Simulation summary

1. clean TiN(100) versus NH2/NH-terminated amorphous Si3N4 (4.3 and 4.3 nm⁻², respectively), initial uptake of tricarbonyl(trimethylenemethane)ruthenium after the inhibitor benzenethiol (100 Pa; a layer with a one-molecule gap in each cell wherever it stays), precursor at 10 Pa: transition-state theory on optB88-vdW//r2SCAN+rVV10 (no better than guessing on published processes) (remark: r2SCAN+rVV10 missed its lab check on sticking probabilities; first steps on ideal surfaces, not a film's selectivity; one patch of a glass that a learned potential made; the limits are for a further step that takes 1 s or no time; the slab has a lower form; this approach missed its lab check on selectivity; uptake on TiN(100) is rough) lower limit of lg(r_TiN(100)/r_Si3N4) at 150 °C -3.0, lower limit of lg(r_TiN(100)/r_Si3N4) at 250 °C -2.9, lower limit of lg(r_TiN(100)/r_Si3N4) at 350 °C 0.8, upper limit of log10 of the uptake rate on TiN(100) over that on Si3N4 at 150 °C 1.9, upper limit of log10 of the uptake rate on TiN(100) over that on Si3N4 at 250 °C 2.4, upper limit of log10 of the uptake rate on TiN(100) over that on Si3N4 at 350 °C 6.6